Computed values

Nb₅In₂ in No. 12, (31-1) face; the study of adsorption in HSE06+D4 (starting from r²SCAN's structures); adsorption energy of N by HSE06+D4 -2.80 eV